First-principles data

r2SCAN+rVV10 run on CHF3 adsorbate on a clean NiSi(010) substrate, space group Pnma (No. 62, standard setting), b shortest, molecularly adsorbed at 0.89 per nm² (remark: the thin slab distorts; the surface is metastable, as it has a lower form) finished: nearest nonbonded approach of adsorbate F to surface Ni = 2.73 Å, largest Δd(C-F) on adsorption = 0.012 Å, largest Δd(C-H) on adsorption = 0.001 Å